DFT results

reduced-density amorphous InGaZnO4 (ρ = 5.24 g cm⁻³), In atom (bonded to 5 O; 2.72 Å from the defect) at interstitial H (charge +1; as a hydroxyl; nearest metals In at 2.6 Å, In at 2.7 Å, Ga at 3.0 Å, Ga at 3.1 Å and Zn at 3.1 Å)
functional: HSE06 on r2SCAN geometries
remark: such values missed their lab check, which had only other elements; a learned potential made the glass
quadrupole coupling constant C_Q of ¹¹⁵In: -302 MHz